| formula | space group | theory | mean density of states in a window of roughly ±0.4 eV centred on E$_F$ [states/eV per atom] |
|---|---|---|---|
| triclinic Sr$_2$N$_2$I | P-1, triclinic | r2SCAN | 0.403 |